Simulation summary

the reaction HCN* → CN* + H* on Ir(111) precovered with 6.8 CN per nm², 1.03 nm² cell by harmonic transition-state theory on r2SCAN+rVV10//rev-vdW-DF2 (remark: the same calculation in rev-vdW-DF2 missed its lab check on clean surfaces' barriers; the barrier may be too high, as the path starts above the reactants' lowest state; the layer rearranges into a higher form than its reference, and a lower one may exist; the search may have missed a lower arrangement of the layer) -> decadic logarithm of the forward rate coefficient in s⁻¹ at 200 °C -7.4, decadic logarithm of the forward rate coefficient in s⁻¹ at 300 °C -3.7, decadic logarithm of the forward rate coefficient in s⁻¹ at 400 °C -1.2, log10 of the probability of reaction per impinging gas molecule at 300 °C, provided the layer does not block it -7.0
the reaction SiHCH2CHCH2* → CH2CHCH2* + SiH* on Co/Si-terminated CoSi2(110) by harmonic transition-state theory on r2SCAN+rVV10//rev-vdW-DF2 (remark: the same calculation in rev-vdW-DF2 missed its lab check on barriers; the surface itself rearranges) -> decadic logarithm of the forward rate coefficient in s⁻¹ at 200 °C 2.6, decadic logarithm of the forward rate coefficient in s⁻¹ at 300 °C 4.7, decadic logarithm of the forward rate coefficient in s⁻¹ at 400 °C 6.3
the reaction ZrHCpCl2* + H* → ZrCpCl2* + H2* on Al-terminated D023-ZrAl3(110) by harmonic transition-state theory on r2SCAN+rVV10//rev-vdW-DF2 (remark: the same calculation in rev-vdW-DF2 missed its lab check on barriers; a lower minimum lies just before the saddle) -> log10 of the site-normalized forward rate constant in s⁻¹ at unit coverages, 200 °C -2.1, log10 of the site-normalized forward rate constant in s⁻¹ at unit coverages, 300 °C 0.6, log10 of the site-normalized forward rate constant in s⁻¹ at unit coverages, 400 °C 2.6
reaction Al(C2H5)(EtCp)* → Al(EtCp)* + C2H5* on Al/Ru-terminated RuAl(110) by harmonic transition-state theory on optB88-vdW//rev-vdW-DF2 (remark: the same calculation in rev-vdW-DF2 missed its lab check on barriers; an adsorbate's ring lies on the surface, and has nearly left its metal) -> decadic logarithm of the forward rate coefficient in s⁻¹ at 200 °C 6.3, decadic logarithm of the forward rate coefficient in s⁻¹ at 300 °C 7.2, decadic logarithm of the forward rate coefficient in s⁻¹ at 400 °C 7.9
the reaction SiH2F* → SiH2* + F* on Si-terminated ZrSi2(021) (axes c < a < b) by harmonic transition-state theory on optB88-vdW//rev-vdW-DF2 (remark: the same calculation in rev-vdW-DF2 missed its lab check on barriers) -> decadic logarithm of the forward rate coefficient in s⁻¹ at 200 °C 4.5, decadic logarithm of the forward rate coefficient in s⁻¹ at 300 °C 5.9, decadic logarithm of the forward rate coefficient in s⁻¹ at 400 °C 6.8, log10 kb (s⁻¹ per site, unit coverages) at 300 °C 5.4
splitting of Ni(C2H5)Cl* into NiCl* and C2H5* on the NiAl(100) surface with aluminum as the outermost layer by harmonic transition-state theory on optB88-vdW//rev-vdW-DF2 (remark: the same calculation in rev-vdW-DF2 missed its lab check on barriers) -> decadic logarithm of the forward rate coefficient in s⁻¹ at 200 °C 8.2, decadic logarithm of the forward rate coefficient in s⁻¹ at 300 °C 9.1, decadic logarithm of the forward rate coefficient in s⁻¹ at 400 °C 9.7, log10 kb (s⁻¹ per site, unit coverages) at 300 °C 6.5
the reaction WOCl4* → WOCl3* + Cl* on Si-terminated tetragonal WSi2(112) precovered with 4.8 CH3 per nm², 1.24 nm² cell by harmonic transition-state theory on optB88-vdW//rev-vdW-DF2 (remark: the same calculation in rev-vdW-DF2 missed its lab check on clean surfaces' barriers; includes a transfer of charge that depends on the cell, and is probably overstated; the surface itself rearranges; the layer rearranges into a higher form than its reference, and a lower one may exist; DFT didn't follow the whole path; may be too fast, as any rise to the separated fragments isn't counted) -> decadic logarithm of the forward rate coefficient in s⁻¹ at 200 °C -4.1, decadic logarithm of the forward rate coefficient in s⁻¹ at 300 °C -1.3, decadic logarithm of the forward rate coefficient in s⁻¹ at 400 °C 0.6
Pt(CH3)2(CO)2* → Pt(CH3)(CO)2* + CH3* on Pt(111) by harmonic transition-state theory on rev-vdW-DF2 (remark: this method missed its lab check on barriers) -> decadic logarithm of the forward rate coefficient in s⁻¹ at 200 °C 5.4, decadic logarithm of the forward rate coefficient in s⁻¹ at 300 °C 6.6, decadic logarithm of the forward rate coefficient in s⁻¹ at 400 °C 7.5, base-10 logarithm of the reactive sticking coefficient at 300 °C 0.0
loss of one Cl atom from adsorbed SiClI3 to the surface, forming SiI3* and Cl*, on Si-terminated Mo5Si3(110) by harmonic transition-state theory on rev-vdW-DF2 (remark: this method missed its lab check on barriers) -> decadic logarithm of the forward rate coefficient in s⁻¹ at 200 °C 7.0, decadic logarithm of the forward rate coefficient in s⁻¹ at 300 °C 8.0, decadic logarithm of the forward rate coefficient in s⁻¹ at 400 °C 8.8, log10 kb (s⁻¹ per site, unit coverages) at 300 °C 4.9, base-10 logarithm of the reactive sticking coefficient at 300 °C 0.0
MoF5* + SiCl3* → MoF4* + SiCl3F* over the Mo/Si-terminated (110) surface of the tetragonal polymorph of MoSi2 by harmonic transition-state theory on r2SCAN+rVV10//rev-vdW-DF2 (remark: the same calculation in rev-vdW-DF2 missed its lab check on barriers) -> log10 of the site-normalized forward rate constant in s⁻¹ at unit coverages, 200 °C 6.5, log10 of the site-normalized forward rate constant in s⁻¹ at unit coverages, 300 °C 7.7, log10 of the site-normalized forward rate constant in s⁻¹ at unit coverages, 400 °C 8.6, log10 kb (s⁻¹ per site, unit coverages) at 300 °C -1.9
reaction Mo(CH2CHCH2)Cp(CO)2* → Mo(CH2CCH2)Cp(CO)2* + H* on Mo(321) precovered with 1.8 (Cp) per nm², slab cell with a surface area of 1.67 nm² by harmonic transition-state theory on optB88-vdW//rev-vdW-DF2 (remark: the same calculation in rev-vdW-DF2 missed its lab check on clean surfaces' barriers; an adsorbate's ring lies on the surface, and has nearly left its metal; it may split as it lands; may be too fast, as any rise to the separated fragments isn't counted) -> decadic logarithm of the forward rate coefficient in s⁻¹ at 200 °C 2.1, decadic logarithm of the forward rate coefficient in s⁻¹ at 300 °C 4.2, decadic logarithm of the forward rate coefficient in s⁻¹ at 400 °C 5.6
SiCl3–Cl bond-breaking step SiCl4* → SiCl3* + Cl* on Si-terminated NbSi2(10-12) with 3.3 N(CH3)2 nm⁻² preadsorbed, slab cell with a surface area of 1.53 nm² by harmonic transition-state theory on r2SCAN+rVV10//rev-vdW-DF2 (remark: the same calculation in rev-vdW-DF2 missed its lab check on clean surfaces' barriers; the search may have missed a lower arrangement of the layer; may be too fast, as any rise to the separated fragments isn't counted) -> decadic logarithm of the forward rate coefficient in s⁻¹ at 200 °C 1.4, decadic logarithm of the forward rate coefficient in s⁻¹ at 300 °C 3.3, decadic logarithm of the forward rate coefficient in s⁻¹ at 400 °C 4.6, log10 of the probability of reaction per impinging gas molecule at 300 °C, provided the layer does not block it -8.6
reaction Ni(EtCp)2* → Ni(EtCp)* + (EtCp)* on Ni/Si-terminated NiSi(111) precovered with 1.3 (EtCp) per nm², slab cell with a surface area of 1.54 nm² by harmonic transition-state theory on RPBE//rev-vdW-DF2 (remark: DFT didn't follow the whole path) -> decadic logarithm of the forward rate coefficient in s⁻¹ at 200 °C -2.7, decadic logarithm of the forward rate coefficient in s⁻¹ at 300 °C 0.0, decadic logarithm of the forward rate coefficient in s⁻¹ at 400 °C 1.9, log10 kb (s⁻¹ per site, unit coverages) at 300 °C -14.7
elementary step cyclo[C(CH3)(SiH)CHCHCHCH]* → (MeCp)* + SiH* on Si-terminated (210) HfSi in the b < c < a axis convention by harmonic transition-state theory on RPBE//rev-vdW-DF2 -> decadic logarithm of the forward rate coefficient in s⁻¹ at 200 °C 7.2, decadic logarithm of the forward rate coefficient in s⁻¹ at 300 °C 8.3, decadic logarithm of the forward rate coefficient in s⁻¹ at 400 °C 9.0, log10 kb (s⁻¹ per site, unit coverages) at 300 °C 4.4
dissociation of adsorbed RhF into adsorbed Rh and F on Rh(111) with 11.9 preadsorbed Zn atoms per nm², slab cell with a surface area of 1.01 nm² by harmonic transition-state theory on r2SCAN+rVV10//rev-vdW-DF2 (remark: the same calculation in rev-vdW-DF2 missed its lab check on clean surfaces' barriers; the slab's lower magnetic state isn't used) -> decadic logarithm of the forward rate coefficient in s⁻¹ at 200 °C 11.0, decadic logarithm of the forward rate coefficient in s⁻¹ at 300 °C 11.3, decadic logarithm of the forward rate coefficient in s⁻¹ at 400 °C 11.4
the reaction SiH3CH3* → SiH2CH3* + H* on Si-terminated C54-TiSi2(111) precovered with 8.8 Si per nm², 1.36 nm² cell by harmonic transition-state theory on optB88-vdW//rev-vdW-DF2 (remark: the same calculation in rev-vdW-DF2 missed its lab check on clean surfaces' barriers) -> decadic logarithm of the forward rate coefficient in s⁻¹ at 200 °C 1.6, decadic logarithm of the forward rate coefficient in s⁻¹ at 300 °C 3.3, decadic logarithm of the forward rate coefficient in s⁻¹ at 400 °C 4.6, log10 kb (s⁻¹ per site, unit coverages) at 300 °C -0.3, base-10 logarithm of the reactive sticking coefficient at 300 °C -8.4
Hf(HF)NF(ads) → HfNF(ads) + HF(ads) on mixed-terminated (Hf/N) HfN(100) by harmonic transition-state theory on rev-vdW-DF2 (remark: this method missed its lab check on barriers; freeing the products takes more than this barrier; a reactant or product has no intact minimum) -> decadic logarithm of the forward rate coefficient in s⁻¹ at 200 °C 8.9, decadic logarithm of the forward rate coefficient in s⁻¹ at 300 °C 9.6, decadic logarithm of the forward rate coefficient in s⁻¹ at 400 °C 10.1
CH4* → CH3* + H* on Al/Cu-terminated η2-CuAl(001) (axes b < c < a) by harmonic transition-state theory on rev-vdW-DF2 (remark: this method missed its lab check on barriers) -> decadic logarithm of the forward rate coefficient in s⁻¹ at 200 °C -3.2, decadic logarithm of the forward rate coefficient in s⁻¹ at 300 °C -0.9, decadic logarithm of the forward rate coefficient in s⁻¹ at 400 °C 0.7, log10 kb (s⁻¹ per site, unit coverages) at 300 °C -0.1, base-10 logarithm of the reactive sticking coefficient at 300 °C -12.1
the reaction ScCp2Cl* → Sc(cyclo[CCHCHCHCH])CpCl* + H* on Al/Sc-terminated Al3Sc(111) precovered with 6.9 Cl per nm², 2.03 nm² cell by harmonic transition-state theory on r2SCAN+rVV10//rev-vdW-DF2 (remark: the same calculation in rev-vdW-DF2 missed its lab check on clean surfaces' barriers; an adsorbed state may be short-lived; may be too fast, as any rise to the separated fragments isn't counted) -> decadic logarithm of the forward rate coefficient in s⁻¹ at 200 °C 2.1, decadic logarithm of the forward rate coefficient in s⁻¹ at 300 °C 3.8, decadic logarithm of the forward rate coefficient in s⁻¹ at 400 °C 5.0
the reaction Ni(tmeda)Cl2* + AlCl2* → Ni(tmeda)Cl* + AlCl3* on Al-terminated Ni2Al3(10-11), tmeda: tetramethylethylenediamine by harmonic transition-state theory on RPBE//rev-vdW-DF2 -> log10 of the site-normalized forward rate constant in s⁻¹ at unit coverages, 200 °C 7.9, log10 of the site-normalized forward rate constant in s⁻¹ at unit coverages, 300 °C 8.7, log10 of the site-normalized forward rate constant in s⁻¹ at unit coverages, 400 °C 9.3, log10 kb (s⁻¹ per site, unit coverages) at 300 °C 2.0
the reaction HI* + Cl* → HCl* + I* on Ru(0001) precovered with 5.9 Cl per nm², 1.02 nm² cell by harmonic transition-state theory on RPBE//rev-vdW-DF2 (remark: the barrier may be too low, as DFT didn't follow the whole path; DFT didn't follow the whole path) -> log10 of the site-normalized forward rate constant in s⁻¹ at unit coverages, 200 °C 4.2, log10 of the site-normalized forward rate constant in s⁻¹ at unit coverages, 300 °C 5.6, log10 of the site-normalized forward rate constant in s⁻¹ at unit coverages, 400 °C 6.6, log10 kb (s⁻¹ per site, unit coverages) at 300 °C 1.5
reaction AlH2(N(CH3)3)* → AlH2* + N(CH3)3* on Al/Cu-terminated θ-CuAl2(101) by harmonic transition-state theory on optB88-vdW//rev-vdW-DF2 (remark: the same calculation in rev-vdW-DF2 missed its lab check on barriers) -> decadic logarithm of the forward rate coefficient in s⁻¹ at 200 °C 7.4, decadic logarithm of the forward rate coefficient in s⁻¹ at 300 °C 8.5, decadic logarithm of the forward rate coefficient in s⁻¹ at 400 °C 9.4, log10 kb (s⁻¹ per site, unit coverages) at 300 °C 8.7
the reaction Si3H8* → SiH3SiH2SiH2* + H* on Co/Si-terminated CoSi(100) precovered with 1.3 iPr-amd per nm², 1.56 nm² cell, iPr-amd: N,N'-diisopropylacetamidinate by harmonic transition-state theory on r2SCAN+rVV10//rev-vdW-DF2 (remark: the same calculation in rev-vdW-DF2 missed its lab check on clean surfaces' barriers; an adsorbate has partly split; an adsorbed state may be short-lived; it may split as it lands; no saddle, as the path falls straight to the products; the slab's lower magnetic state isn't used) -> decadic logarithm of the forward rate coefficient in s⁻¹ at 200 °C 9.5, decadic logarithm of the forward rate coefficient in s⁻¹ at 300 °C 10.1, decadic logarithm of the forward rate coefficient in s⁻¹ at 400 °C 10.6